Computed values

bare Ru(0001), reaction [C2H3O2]* + RuCpEt(CO)2 → [C2H3O2]Ru(C5H5)Et(CO)* + CO (RuCpEt(CO)2 = dicarbonyl(cyclopentadienyl)(ethyl)ruthenium) at a full inhibitor layer of acetic acid (bound by AcOH → C2H3O2* + ½ H2; 7.6 per nm²), 1.57 nm² cell; r2SCAN+rVV10 (remark: an unconfirmed saddle); dTS(Ru–O), reacting atoms 2.64 Å; dTS(Ru–C), reacting atoms 2.66 Å
amorphous HfO2 with 6.7 OH per nm², reaction Ru(tmm)(CO)3 → Ru(tmm)(CO)2* + CO (Ru(tmm)(CO)3 = tricarbonyl(trimethylenemethane)ruthenium) at a full inhibitor layer of ethanol (bound by EtOH + OH* → C2H5O* + H2O; 5.9 per nm²), less one molecule per cell,, 1.19 nm² cell; r2SCAN+rVV10 (remark: one patch of a glass that a learned potential made); dTS(Ru–O), reacting atoms 2.92 Å; dTS(Ru–C), reacting atoms 2.67 Å
clean Cu(111), reaction RuO4 → RuO3* + O* at a full inhibitor layer of (dimethylamino)dimethyl(octyl)silane (bound by SiMe2(nOct)(NMe2) → SiC12H28N* + ½ H2; 1.3 per nm²), lateral cell area: 1.48 nm²; r2SCAN+rVV10; dTS(Ru–O), reacting atoms 2.54 Å; dTS(Ru–Cu), reacting atoms 2.52 Å; dTS(O–Cu), reacting atoms 1.87 Å
OH-terminated amorphous TiO2 (4.1 OH nm⁻²), reaction [C2H3O2]* + Ru(tmm)(CO)3 → [C2H3O2]Ru(tmm)(CO)2* + CO (Ru(tmm)(CO)3 = tricarbonyl(trimethylenemethane)ruthenium) at a full inhibitor layer of acetic acid (bound by AcOH + OH* → C2H3O2* + H2O; 4.1 per nm²), lateral cell area: 1.46 nm²; r2SCAN+rVV10 (remark: an unconfirmed saddle; one patch of a glass that a learned potential made); dTS(Ru–O), reacting atoms 2.67 Å; dTS(Ru–C), reacting atoms 2.71 Å
OH-terminated amorphous SiO2 (4.1 OH nm⁻²), reaction [C2H3O2]* + Ru(acac)2(CO)2 → [C2H3O2]Ru(acac)2(CO)* + CO (Ru(acac)2(CO)2 = bis(acetylacetonato)dicarbonylruthenium) at a full inhibitor layer of acetic acid (bound by AcOH + OH* → C2H3O2* + H2O; 3.4 per nm²), lateral cell area: 1.45 nm²; r2SCAN+rVV10 (remark: an unconfirmed saddle; one patch of a glass that a learned potential made; the slab has a lower form); dTS(Ru–O), reacting atoms 2.67 Å; dTS(Ru–C), reacting atoms 2.77 Å
hydroxylated m-ZrO2(-111) surface (4.5 bridging OH/nm²), reaction [C2H3O2]* + Ru(tmm)(CO)3 → [C2H3O2]Ru(tmm)(CO)2* + CO (Ru(tmm)(CO)3 = tricarbonyl(trimethylenemethane)ruthenium) at a full inhibitor layer of acetic acid (bound by AcOH + OH* → C2H3O2* + H2O; 4.5 per nm²), less one molecule per cell,, lateral cell area: 1.33 nm²; r2SCAN+rVV10 (remark: an unconfirmed saddle); dTS(Ru–O), reacting atoms 2.70 Å; dTS(Ru–C), reacting atoms 2.78 Å
non-crystalline Si3N4 with 4.3 surface NH2 and 4.3 surface NH per square nanometer, reaction [C2H3O2]* + Ru(tmm)(CO)3 → [C2H3O2]Ru(tmm)(CO)2* + CO (Ru(tmm)(CO)3 = tricarbonyl(trimethylenemethane)ruthenium) at a full inhibitor layer of acetic acid (bound by AcOH + NH2* → C2H3O2* + NH3; 4.3 per nm²), less one molecule per cell,, lateral cell area: 1.16 nm²; r2SCAN+rVV10 (remark: an unconfirmed saddle; one patch of a glass that a learned potential made; the slab has a lower form); dTS(Ru–O), reacting atoms 2.68 Å; dTS(Ru–C), reacting atoms 2.78 Å
native oxide of Co metal (wurtzite CoO(0001) model, 5.7 bridging OH groups per nm²), reaction Ru(tmm)(CO)3 → Ru(tmm)(CO)2* + CO (Ru(tmm)(CO)3 = tricarbonyl(trimethylenemethane)ruthenium) at a full inhibitor layer of acetic acid (bound by AcOH + OH* → C2H3O2* + H2O; 5.7 per nm²), less one molecule per cell,, lateral cell area: 1.40 nm²; r2SCAN+rVV10; dTS(Ru–O), reacting atoms 2.82 Å; dTS(Ru–C), reacting atoms 2.80 Å